Calculated properties

According to DFT-r2SCAN, K3Na2Sr3Nb4Mo4O24 [P-43m] has a theoretical Eg of 0.0 eV.
At the DFT-r2SCAN level, Mn3Zn2Ge5 [Cmcm] shows a cell volume per atom of 18 Å3/atom.
According to r2SCAN+U, Li4Ni3Mn3Nb2O16 [P1] has a cell volume per atom of 10 Å3/atom.
According to DFT-r2SCAN, Hf3In2Ga [P63/mmc] has a cell volume per atom of 21 Å3/atom.
According to r2SCAN+rVV10, Ag4P3 [P6/mmm] has a net magnetization of 0.0 μB per atom.
According to DFT-r2SCAN, Li4NiCuN2 [P-3m1] has a maximum local moment m_max of 0.68 μ_B, a saturation magnetisation μ_0M_s of 0.14 T, an abs((N_↑ − N_↓)/(N_↑ + N_↓)) at EF of 92 % and an energy of the lowest non-ferromagnetic order relative to the ferromagnetic state of 5 meV per magnetic atom.
According to DFT-r2SCAN, PdCrTe2 [P-3m1] has a cell volume per atom of 22 Å3/atom.
According to r2SCAN+rVV10, Ag4CoS3 [Pc] has a net magnetization of 0.0 μB per atom.
At the DFT-HSE06 level, La2CuTiO6 [I-4m2] shows a cell volume per atom of 13 Å3/atom.
According to r2SCAN+rVV10, YVS3 [C2/m] has a theoretical minimum vertical gap between the valence and conduction bands of 0.29 eV.
At the DFT-r2SCAN level, Mn2GaBi [P4/nmm] shows a cell volume per atom of 20 Å3/atom.
According to r2SCAN+rVV10, In4As2Se3 [Imm2] has a calculated density of 5.37 g/cm^3, a ΔE vs. competing phases of 16 meV per atom and an E_coh of 3.28 eV per atom.
According to r2SCAN+U+rVV10, BiTiSiO5 [Pna21] (no spin) has a cell volume per atom of 14 Å3/atom.
According to r2SCAN+rVV10, Sc2Ag3Sb3 [Im-3m] has a cell volume per atom of 21 Å3/atom.
At the DFT-r2SCAN level, YNiSi [P-6m2] shows a modulus of rigidity (G) of 43 GPa and a modulus of elasticity of 115 GPa.
At the DFT-r2SCAN level, La2MnCd2P4 [P21/m] shows a net magnetization of 0.0 μB per atom.
At the a learned potential, at 300 K with vibrations, on a structure that the potential relaxed and DFT didn't level, Tl2In2Se3 [P21/c] shows a volume at 300 K from a machine-learned potential including vibrational effects of 29.40 Å3/atom.
According to DFT-r2SCAN, SbSe3 [P-1] has a cell volume per atom of 31 Å3/atom.
According to r2SCAN+U, MgPdV2O6 [Amm2] (remark: the magnetic order is undecided) has a net magnetization of 0.2 μB per atom.
According to DFT-r2SCAN, Ba2SrWO6 [Fm-3m] has a formation energy per atom of -3.0 eV per atom.
According to DFT-r2SCAN, CaNbO3 [R3c] has a cell volume per atom of 12 Å3/atom.
At the r2SCAN+rVV10 level, CrRuTe3 [Pmn21] (remark: the magnetic order is undecided) shows a net magnetization of 0.8 μB per atom.
At the DFT-r2SCAN level, In2SiO3 [I-42m] shows a calculated density of 5.13 g/cm^3, a ΔE vs. competing phases of 130 meV per atom, an E_coh of 4.91 eV per atom and a N(EF) of 0.22 per eV per atom.
According to r2SCAN+rVV10, CaSn2 [P63mc] has a cell volume per atom of 30 Å3/atom.